{"compound": "chlorine segregated at the Cu(111)∥N-terminated wz-AlN(000-1) coincidence interface", "system": "one solute per 0.72 nm² of interface, lattice-matched at 13:9 surface cells with a 13.9° twist, mismatch strain of -2.2% and -2.2% taken up by AlN", "method": "GGA-PBEsol", "remark": "not checked against measurements; an idealized interface, with no sites tried inside the AlN", "segregation energy at the preferred site with respect to the substitutional position in bulk Cu (negative = exothermic) [eV]": -1.41}
{"compound": "cleavage of the Si–N bond of Si(NH2)2-NH in cyclic Si(NH2)2NH(SiH2NH)2, a cluster model for silicon nitride, by aqueous OH⁻", "system": "3 additional explicit water molecules, 1 M etchant, associative mechanism", "method": "ωB97M-V/SMD//B3LYP-D4", "remark": "this method missed its lab check; ωB97M-V's Si-N barriers are far below those from measured etch rates", "Gibbs free energy barrier at 25 °C (largest rise from the reactants or any preceding minimum) [kJ/mol]": 69.3, "per-bond log10 TST rate (rate in s⁻¹) for 1 M etchant at T = 25 °C": 0.7, "log_10 of the per-bond second-order Eyring rate constant (M⁻¹ s⁻¹) at 25 °C in the dilute limit": 0.7}
{"compound": "gas-phase dissociation EtC≡CEt → CH3CH2CCCH2CH2 + H", "system": "parent molecule: 3-hexyne", "method": "r2SCAN-D4//ωB97X-D3(BJ)", "remark": "not checked against measurements", "bond strength (BDE, 0 K) [eV]": 4.10}
{"compound": "amorphous Ga-Zn oxide (Ga:Zn = 1:5)", "system": "O atom (neighbours Ga at 1.87 Å (which has 4 O), Zn at 2.00 Å (4 O), Zn at 2.06 Å (3 O), Zn at 2.08 Å (4 O)), defect-free, quenched sample 1", "method": "r2SCAN ΔSCF", "remark": "not checked against measurements; a learned potential made the glass", "O 1s binding energy relative to the average for oxygen in the defect-free film [eV]": 0.28}